formula & space group & system & theory & result \\
\hline
Al$_{2}$Ba$_{2}$Te$_{5}$ & P1 & - & r²SCAN & volume 40 Å³ per atom \\
Nb4CrC4 & I4/m & double counting: fixed, bands: pbesol, kelvin: 600 & PBEsol+DMFT at 600 K with a fixed double counting, paramagnetic & paramagnet's gap by DMFT 0.0 eV; mass enhancement by DMFT 1.46; electronic heat capacity coefficient γ by DMFT, per formula unit 14.1 mJ/(mol K²); paramagnet's largest lasting local moment along one axis by DMFT 0.66 μB; largest instantaneous local moment along one axis by DMFT 2.10 μB \\
Ga$_{2}$ZnSiO$_{6}$ & Cmcm & - & r²SCAN & formation energy -2.3 eV per atom \\
CuAgO$_{2}$ & C2/m & - & r²SCAN & formation energy -0.5 eV per atom \\
AgNaSiF$_{6}$ & Immm & - & r²SCAN & density 3.17 g/cm³; energy above competing phases 119 meV/atom; cohesive energy 4.33 eV/atom \\
IrOsTi$_{3}$ & Cmcm & - & r²SCAN & volume 15 Å³ per atom \\
Fe$_{9}$Hf$_{2}$Th & R3m & (01$\bar{1}$5) face & r²SCAN & surface energy 2.1 J/m² \\
Be3(BO3)(CO3)(OH) & P21 & - & HSE06 & formation energy -2.3 eV per atom \\
K2Mn3AlGe4 & P4/nmm & - & r²SCAN & shear modulus 37 GPa; Young's modulus 89 GPa \\
Sr$_{2}$RbAsI$_{2}$ & C2/m & - & r²SCAN & magnetic moment 0.0 μB per atom \\
Li2CrNbO4 & P63/mmc & - & HSE06 & theoretical least direct gap 2.63 eV \\
Ir$_{2}$CoS$_{5}$ & C2/c & - & r2SCAN+rVV10 & volume 16 Å³ per atom \\